Calculated properties

compound	symmetry	functional	density [g/cm³]	energy above competing phases [meV/atom]	cohesive energy [eV/atom]
Be₂AlPN₄	I4̄2m, tetragonal	r²SCAN	3.27	-4	5.50